DFT results

ordered Zr0.5Ti0.5NiGe2 [P4mm, tetragonal], under 20 GPa | rev-vdW-DF2 | density of states within about 0.2 eV of the Fermi level: 0.632 states/eV per atom
SrAg2GeP [I4mm, tetragonal] | DFT (PBEsol) | density of states within about 0.2 eV of the Fermi level: 0.213 states/eV per atom | shear modulus (Hill average): 38.52 GPa | Young's modulus (Hill average): 98.75 GPa | elastic constant C11: 127.3 GPa | elastic constant C12: 38.56 GPa | elastic constant C13: 57.38 GPa
BaMnSb [P4/nmm, tetragonal] | DFT (PBEsol) (remark: not the ground state) | density of states within about 0.2 eV of the Fermi level: 0.727 states/eV per atom | spin polarisation near the Fermi level: -80.78 % | shear modulus (Hill average): 18.16 GPa | Young's modulus (Hill average): 47.48 GPa | elastic constant C11: 81.46 GPa | elastic constant C12: 15.04 GPa
VSnTaS6 [P3m1, trigonal] | rVV10 | density of states within about 0.2 eV of the Fermi level: 0.408 states/eV per atom | spin polarisation near the Fermi level: 48.54 % | largest spin moment on one atom: 1.146 μB
Sc2TaRu3Si3 [Amm2] | mBEEF | density of states within about 0.2 eV of the Fermi level: 0.409 states/eV per atom
VSnS3Te [P3m1, trigonal] | DFT-LDA | density of states within about 0.2 eV of the Fermi level: 0.679 states/eV per atom | spin polarisation near the Fermi level: 32.63 % | largest spin moment on one atom: 1.117 μB
Mn2CoIn [F-43m], -1.5% biaxial strain in the (111) plane | r2SCAN meta-GGA (remark: not the ground state) | density of states within about 0.2 eV of the Fermi level: 0.675 states/eV per atom | mean Fermi velocity: 3.426 10⁵ m/s | spin polarisation near the Fermi level: -40.78 % | largest spin moment on one atom: 3.768 μB | energy relative to the unstrained cell: 3.935 meV/atom | mean in-plane stress, positive in tension: -3.215 GPa
LuGeTe [P4/nmm, tetragonal] | DFT (PBEsol) | density of states within about 0.2 eV of the Fermi level: 0.474 states/eV per atom | shear modulus (Hill average): 43.30 GPa | Young's modulus (Hill average): 107.5 GPa | elastic constant C11: 126.0 GPa | elastic constant C12: 51.96 GPa | elastic constant C13: 41.57 GPa
Y2ZrC3 [I4/mmm, tetragonal] | TPSS | density of states within about 0.2 eV of the Fermi level: 0.620 states/eV per atom
ordered HfTiGe0.5Si0.5 [P4mm, tetragonal] | rSCAN | density of states within about 0.2 eV of the Fermi level: 0.773 states/eV per atom
CdB [R-3m, rhombohedral] | rev-vdW-DF2 (remark: doubtful: it relaxed to a cell whose proportions differ from the given one's by over 8%) | density of states within about 0.2 eV of the Fermi level: 0.313 states/eV per atom | mean Fermi velocity: 10.58 10⁵ m/s
Ni3Sn4 [C2/m, monoclinic], +3.6% [010]/[100] shear strain | BLYP | density of states within about 0.2 eV of the Fermi level: 0.423 states/eV per atom
NbPt3 [Pm-3m, cubic] | r2SCAN meta-GGA | density of states within about 0.2 eV of the Fermi level: 1.294 states/eV per atom | mean Fermi velocity: 2.608 10⁵ m/s | shear modulus (Hill average): 76.64 GPa | Young's modulus (Hill average): 210.1 GPa | elastic constant C11: 363.9 GPa | elastic constant C12: 224.5 GPa
NiAuTe [P4/nmm] | HSE06 hybrid DFT | density of states within about 0.2 eV of the Fermi level: 0.334 states/eV per atom
Hf2CSb [P63/mmc] | BLYP | density of states within about 0.2 eV of the Fermi level: 0.509 states/eV per atom
TaTiW3 [I4mm, tetragonal] | DFT-LDA | density of states within about 0.2 eV of the Fermi level: 0.835 states/eV per atom
Ti2GaGe3 [Amm2, orthorhombic], +0.8% isotropic strain within the (001) plane | HSEsol (remark: doubtful: the k-mesh, or the interpolation on it, may be too coarse) | density of states within about 0.2 eV of the Fermi level: 0.242 states/eV per atom
Sc2HfN2 [Immm, orthorhombic] | HSE06 hybrid DFT | density of states within about 0.2 eV of the Fermi level: 0.390 states/eV per atom
PtIr2Cu3 [P-6m2, hexagonal], constrained to the PtNi2Cu3 lattice | r2SCAN meta-GGA | density of states within about 0.2 eV of the Fermi level: 0.920 states/eV per atom
Zr2RuZn2 [I4/mmm] | r2SCAN meta-GGA | density of states within about 0.2 eV of the Fermi level: 0.662 states/eV per atom | Drude plasma energy (mean over directions): 2.912 eV | Drude plasma energy (in the basal plane): 3.204 eV | Drude plasma energy (along c): 2.212 eV | resistivity times mean free path, ρλ (mean over directions): 19.30 10⁻¹⁶ Ω m² | resistivity times mean free path, ρλ (in the basal plane): 16.42 10⁻¹⁶ Ω m²
D019 MoRh3 [P6_3/mmc, hexagonal] | vdW-DF-C09 | density of states within about 0.2 eV of the Fermi level: 0.823 states/eV per atom
Nb8Pd [I4/mmm, tetragonal] | DFT (PBEsol) | density of states within about 0.2 eV of the Fermi level: 0.874 states/eV per atom | shear modulus (Hill average): 54.26 GPa | Young's modulus (Hill average): 148.7 GPa | elastic constant C11: 275.6 GPa | elastic constant C12: 157.5 GPa | elastic constant C13: 145.6 GPa
Ni3Cu [P4/mmm, tetragonal] | DFT-LDA | density of states within about 0.2 eV of the Fermi level: 1.351 states/eV per atom | mean Fermi velocity: 2.263 10⁵ m/s | spin polarisation near the Fermi level: -70.27 % | largest spin moment on one atom: 0.591 μB
InLaPt4 [F-43m] | r2SCAN meta-GGA | density of states within about 0.2 eV of the Fermi level: 0.437 states/eV per atom | Drude plasma energy (mean over directions): 3.186 eV | resistivity times mean free path, ρλ (mean over directions): 19.84 10⁻¹⁶ Ω m²